{"formula": "spinel ZnGa2O4", "sg": "Fd-3m", "xc": "r2SCAN meta-GGA", "DOS effective mass of electrons mde [m₀]": 0.27, "minimum directional electron effective mass [m₀]": 0.27, "maximum directional electron effective mass [m₀]": 0.27, "interband spacing to the next-higher band at the electron band edge [eV]": 3.59, "m*_DOS,h [m₀]": 13.13, "hole effective mass in the lightest direction [m₀]": 2.07}
{"formula": "CsLaMo2O8", "sg": "P4/nnc", "xc": "HSE06 hybrid DFT", "calculated lowest direct bandgap [eV]": 5.39}
{"formula": "LiBi2VO6", "sg": "R3", "xc": "r2SCAN meta-GGA", "net spin moment [μB per atom]": 0.00}
{"formula": "Na2LiAs", "sg": "P63/mmc", "xc": "r²SCAN with independent particles and r²SCAN's gap", "high-frequency dielectric constant ε∞ in the independent-particle approximation": 6.90, "polarization-dependent absorption edge shift [eV]": 0.60}
{"formula": "SrCaO2", "sg": "I41/amd", "xc": "a calculation of effective masses (r²SCAN on HSE06's structure, without spin-orbit coupling)", "average hole effective mass (r2SCAN) [m₀]": 1.46, "DOS effective mass of electrons mde [m₀]": 0.66, "minimum directional electron effective mass [m₀]": 0.45, "maximum directional electron effective mass [m₀]": 1.08, "interband spacing to the next-higher band at the electron band edge [eV]": 0.97, "m*_DOS,h [m₀]": 6.21}
{"formula": "AgMnIO6", "sg": "R3", "xc": "r²SCAN+U", "density ρ [g/cc]": 5.26}
{"formula": "ZnBe2S3", "sg": "Pmn21", "xc": "r2SCAN meta-GGA", "ΔHf [eV atom⁻¹]": -1.11}
{"formula": "RbK2AsO4", "sg": "I-42m", "xc": "r2SCAN meta-GGA", "calculated band gap Eg [eV]": 4.09}
{"formula": "KPtAg", "sg": "Imma", "xc": "r2SCAN meta-GGA", "density ρ [g/cc]": 8.96, "ΔE vs. competing phases [meV atom⁻¹]": 5, "cohesive energy Ec [eV atom⁻¹]": 3.30, "DOS at the Fermi level [per eV per atom]": 0.20}
{"formula": "InSiHS", "sg": "P21/m", "xc": "r²SCAN+rVV10, averaged at 300 K", "mean hole effective mass mh* [m₀]": 0.45}
{"formula": "LiAsP2O7", "sg": "P1", "xc": "r2SCAN meta-GGA", "density ρ [g/cc]": 3.23, "ΔE vs. competing phases [meV atom⁻¹]": 60, "cohesive energy Ec [eV atom⁻¹]": 4.91}
{"formula": "GdNi4B4", "sg": "P42/n", "xc": "r2SCAN meta-GGA", "remark": "the magnetic order is undecided", "largest atom-resolved magnetic moment [Bohr magnetons]": 7.03, "saturation magnetization [T]": 0.89, "unsigned degree of spin polarisation at EF [%]": 6, "min(E_non-FM) − EFM [meV per magnetic atom]": 0.0}